r²SCAN-D4//ωB97X-D3(BJ) (ωB97X-V for some structures) gives the gas-phase addition pathway from WOF₄ + H₂O to W(OH)₂F₄ (remark: not checked against measurements) an activation enthalpy ΔH‡ at 298 K for the singlet pathway from isolated reactants of 48.1 kJ/mol.